DFT results

Crystal & Case & Functional & Remark & Ionization energy [eV] \\
\hline
MoTe2 & 2D sheet, bilayer, parallel stacking, Te over Te & MS2 & - & 4.99 \\
WSSe & 2D sheet & LDA & doubtful & 5.33 \\